Calculated properties

silicon-I, In-C pair (In_{Si}–C_{i}), charge 0, spin 1/2, about Cs symmetry, nucleus: Si with 4 Si at 2.33 to 2.36 Å, 3.41 Å from the atom with the most spin, mean of 2 alike by DD-PBE0 on HSE06 geometries (remark: sensitive to the k-mesh; the isotropic part lacks core polarization) → Si-29 contact hyperfine constant -24.4 MHz, A_dip(²⁹Si) (A∥ = A_iso + 2A_dip) -5.57 MHz